Calculated properties

RuMn2Al3 in P4/mmm was studied in MVS, where its near-Fermi-level density of states (DOS, window half-width ≈ 0.2 eV) equals 0.499 states/eV per atom, its spin polarisation in the vicinity of the Fermi level equals -12.69 % and its maximum site-projected spin moment equals 3.155 μ_B.
Ba2WInO6 in Fm-3m was studied in DFT-LDA (remark: doubtful: the average over energy may be far from the value at the Fermi level itself, and can even change the other way), where its near-Fermi-level density of states (DOS, window half-width ≈ 0.2 eV) equals 0.776 states/eV per atom.
CoNi5Cu4 in P4/mmm was studied in r²SCAN, where its near-Fermi-level density of states (DOS, window half-width ≈ 0.2 eV) equals 0.875 states/eV per atom and its maximum site-projected spin moment equals 2.092 μ_B.
L12 TiPd3 (+2.4% (111) biaxial strain, out-of-plane dimension fixed) was studied in r²SCAN (remark: doubtful: the average over energy may be far from the value at the Fermi level itself, and can even change the other way), where its near-Fermi-level density of states (DOS, window half-width ≈ 0.2 eV) equals 0.589 states/eV per atom and its mean Fermi velocity ⟨v_F⟩ equals 2.106 10⁵ m/s.
fluorite-type germania was studied in DFT-LDA, where its near-Fermi-level density of states (DOS, window half-width ≈ 0.2 eV) equals 0.086 states/eV per atom.
Within GGA-PBEsol, tin carbide in R-3m is found to have a near-Fermi-level density of states (DOS, window half-width ≈ 0.2 eV) of 0.144 states/eV per atom.
FeCo2Ni2 in R3m (+1.5% (0001) biaxial strain) was studied in HSEsol (remark: doubtful: the cells may be in different spin or electronic states, so their differences needn't come from the stated change), where its near-Fermi-level density of states (DOS, window half-width ≈ 0.2 eV) equals 0.319 states/eV per atom, its spin polarisation in the vicinity of the Fermi level equals -34.75 % and its maximum site-projected spin moment equals 3.118 μ_B.
CoMo2Si2 in C2/m was studied in MS1, where its near-Fermi-level density of states (DOS, window half-width ≈ 0.2 eV) equals 0.618 states/eV per atom.
Within GGA-PBEsol, Y2CoIr2Pd in C2/m (remark: not the ground state) is found to have a near-Fermi-level density of states (DOS, window half-width ≈ 0.2 eV) of 0.950 states/eV per atom, a spin polarisation in the vicinity of the Fermi level of -16.52 % and a maximum site-projected spin moment of 1.131 μ_B.
Ir3GaGe2 in P6/mmm (with the lattice vectors of Co3GaGe2) was studied in HSE03, where its near-Fermi-level density of states (DOS, window half-width ≈ 0.2 eV) equals 0.311 states/eV per atom.
Within r²SCAN, CrVTiN3 in P3m1 (remark: not the ground state) is found to have a near-Fermi-level density of states (DOS, window half-width ≈ 0.2 eV) of 0.497 states/eV per atom, a spin polarisation in the vicinity of the Fermi level of 41.70 % and a maximum site-projected spin moment of 2.356 μ_B.
Within vdW-DF-C09, PtSnMoS6 in P3m1 (with the lattice vectors of PtSnMoSe6) is found to have a near-Fermi-level density of states (DOS, window half-width ≈ 0.2 eV) of 0.337 states/eV per atom.
TaCo in Pnma was studied in GGA-PBEsol, where its near-Fermi-level density of states (DOS, window half-width ≈ 0.2 eV) equals 0.658 states/eV per atom, its Hill shear modulus equals 79.38 GPa, its Young's modulus E in the Hill approximation equals 215.0 GPa, its Poisson's ratio from the Hill-averaged bulk and shear moduli equals 0.354, its v_L (polycrystal) equals 4.954 km s⁻¹ and its v_t (polycrystal) equals 2.354 km s⁻¹.
TiAl3-type Pd3In in I4/mmm (applied [100]–[001] shear of +1.2%) was studied in GGA-PBEsol, where its near-Fermi-level density of states (DOS, window half-width ≈ 0.2 eV) equals 0.442 states/eV per atom, its mean Fermi velocity ⟨v_F⟩ equals 5.908 10⁵ m/s, its energy difference ΔE with respect to the unstrained lattice equals 0.636 meV/atom and its shearing stress equals 1.065 GPa.
MnCoNiAu6 in Cm was studied in GGA-PBEsol, where its near-Fermi-level density of states (DOS, window half-width ≈ 0.2 eV) equals 0.829 states/eV per atom, its spin polarisation in the vicinity of the Fermi level equals -58.77 % and its maximum site-projected spin moment equals 3.896 μ_B.
Cs2MoBr5I in I4mm (-2.25% biaxial strain in the (001) plane) was studied in AM05, where its near-Fermi-level density of states (DOS, window half-width ≈ 0.2 eV) equals 0.636 states/eV per atom, its spin polarisation in the vicinity of the Fermi level equals 100 % and its maximum site-projected spin moment equals 1.613 μ_B.
Within r²SCAN, CV2 in P-3m1 (+2% (11-20) biaxial strain) (remark: doubtful: the average over energy may be far from the value at the Fermi level itself, and can even change the other way) is found to have a near-Fermi-level density of states (DOS, window half-width ≈ 0.2 eV) of 0.401 states/eV per atom.
Ru2CoSn in F-43m was studied in GGA-PBEsol (remark: doubtful), where its near-Fermi-level density of states (DOS, window half-width ≈ 0.2 eV) equals 1.295 states/eV per atom and its spin polarisation in the vicinity of the Fermi level equals 0.23 %.
Ta4Re in I4/m was studied in WC, where its near-Fermi-level density of states (DOS, window half-width ≈ 0.2 eV) equals 0.805 states/eV per atom.
Ti4CoPt in P4/mmm was studied in r²SCAN+SOC, where its near-Fermi-level density of states (DOS, window half-width ≈ 0.2 eV) equals 0.592 states/eV per atom, its maximum site-projected spin moment equals 1.276 μ_B and its maximum absolute site-resolved orbital moment m_orb equals 0.038 μ_B.
Within HSE, Fe2In3 in P-3m1 (+2% biaxial strain in the (0001) plane) is found to have a near-Fermi-level density of states (DOS, window half-width ≈ 0.2 eV) of 0.267 states/eV per atom, a spin polarisation in the vicinity of the Fermi level of -4.13 %, a maximum site-projected spin moment of 3.059 μ_B, an energy difference ΔE with respect to the unstrained lattice of 5.392 meV/atom and an average in-plane stress (tensile positive) of 2.055 GPa.
Within mTASK, SmAg2Ge2 in I4/mmm (+2% (001) biaxial strain) is found to have a near-Fermi-level density of states (DOS, window half-width ≈ 0.2 eV) of 1.274 states/eV per atom, a spin polarisation in the vicinity of the Fermi level of 80.07 % and a maximum site-projected spin moment of 5.496 μ_B.
Within mTASK, MgPd4Ag4 in I4/mmm is found to have a near-Fermi-level density of states (DOS, window half-width ≈ 0.2 eV) of 0.282 states/eV per atom.
Within HSE, FeCo3Si2 in C2/m (remark: doubtful) is found to have a near-Fermi-level density of states (DOS, window half-width ≈ 0.2 eV) of 0.095 states/eV per atom, a spin polarisation in the vicinity of the Fermi level of 100 % and a maximum site-projected spin moment of 3.320 μ_B.